DFT results

crystal & system & functional & remark & ¹⁷O NMR quadrupolar coupling parameter C_Q [MHz] \\
\hline
a-InGaZnO$_4$ model prepared by cooling at 3 K/ps & O atom (bonded to 3 In and 1 Ga; 3.81 Å from the defect) at an O vacancy holding one H (charge -1; as H on metal; the missing O was bonded to 3 In; nearest metals In at 1.6 Å, In at 2.1 Å, In at 2.2 Å, Ga at 2.9 Å and Ga at 3.5 Å) & HSE06 on r2SCAN geometries & such values missed their lab check; a learned potential made the glass; metals trap two of the electrons, and in HSE06 such forms are almost never as stable as charge +1 & 2.41 \\